Simulation summary

Crystal, Symmetry, System, Theory, Average volume per atom [A^3/atom]
NbMo3N4, P-6m2, -1% biaxial strain in the (10-10) plane, DFT (PBEsol), 9.9